Computed values

Task: estimate the HSE06 with spin–orbit coupling result for TaTc (Pm-3m).
Answer: undoped carriers of each sign (300 K) 3.1e+21 per cm³, undoped carriers of each sign (600 K) 3.1e+21 per cm³ and undoped carriers of each sign (900 K) 3.1e+21 per cm³

Task: estimate the r2SCAN with spin–orbit coupling result for AgIn2SbTe2 (I-4m2) (remark: The undoped crystal's own electrons and holes change the coefficient by 10 μV/K or more up to 10¹⁹ per cm³ at 300 K, up to 10¹⁹ at 600 K and up to 10²⁰ at 900 K, and the second set's often at heavier doping and lower temperature too. Those values, of which some even have their sign reversed, hang on the gap, and on giving electrons and holes the same relaxation time. r2SCAN usually makes a gap too narrow. HSE06 gives these bands a gap of 0.28 eV).
Answer: undoped carriers of each sign (300 K) 4.4e+17 per cm³, undoped carriers of each sign (600 K) 2.3e+18 per cm³ and undoped carriers of each sign (900 K) 6.8e+18 per cm³

Task: estimate the HSE06 with spin–orbit coupling result for K2AuP (Cmcm).
Answer: undoped carriers of each sign (900 K) 2.3e+16 per cm³

Q: What does HSE06 with spin–orbit coupling give for Ag2O3 (Fdd2)?
A: The undoped carriers of each sign (900 K) is 1.2e+16 per cm³.

Q: What does r2SCAN with spin–orbit coupling give for AgHg2AlTe4 (I-42m) (remark: The undoped crystal's own electrons and holes change the coefficient by 10 μV/K or more up to 10¹⁸ per cm³ at 600 K and up to 10¹⁹ at 900 K, and the second set's often at heavier doping and lower temperature too. Those values, of which some even have their sign reversed, hang on the gap, and on giving electrons and holes the same relaxation time. r2SCAN usually makes a gap too narrow. HSE06 gives these bands a gap of 0.74 eV)?
A: The undoped carriers of each sign (300 K) is 2.6e+15 per cm³, the undoped carriers of each sign (600 K) is 2.5e+17 per cm³ and the undoped carriers of each sign (900 K) is 1.6e+18 per cm³.

Q: What does HSE06 with spin–orbit coupling give for BaAg2GeSe4 (I222)?
A: The undoped carriers of each sign (600 K) is 2.3e+15 per cm³ and the undoped carriers of each sign (900 K) is 9.4e+16 per cm³.

Task: estimate the HSE06 with spin–orbit coupling result for InSbS (C2/m).
Answer: undoped carriers of each sign (900 K) 1.1e+16 per cm³

Task: estimate the r2SCAN with spin–orbit coupling result for TlSmSe2 (R-3m).
Answer: undoped carriers of each sign (900 K) 1.9e+16 per cm³